Simulation summary

Within PBEsol+DMFT, the Mn2Ga2Sn(0001) surface (space group No. 164) (14.9 Å film) is found to have a calculated bandgap energy of 0.0 eV.

the Nb8Rh(110) surface (space group No. 139) (13.7 Å film) was studied in HSE06 hybrid DFT, where its calculated bandgap energy equals 0.0 eV.

Pt2Au (space group No. 164) was studied in DFT (PBEsol), where its calculated bandgap energy equals 0.0 eV.

Within HISS, the HfMoO4(110) surface (space group No. 141) (7.0 Å film) is found to have a calculated bandgap energy of 3.6 eV.

Fe2Sn13 (space group No. 2) was studied in HSE06 hybrid DFT, where its calculated bandgap energy equals 0.0 eV.

the InCrO3(100) surface (space group No. 62) (8.0 Å film) was studied in r2SCAN meta-GGA (remark: not the ground state), where its calculated bandgap energy equals 0.7 eV.

Within optB86b-vdW, the (110) surface of ScZrNi2 (space group Fm-3m) (4.5 Å film) is found to have a calculated bandgap energy of 0.0 eV.

A thin (100)-oriented layer of PtSiS (about 9 Å thick, with Se for the outermost S) was studied in HSE06 hybrid DFT, where its calculated bandgap energy equals 0.7 eV.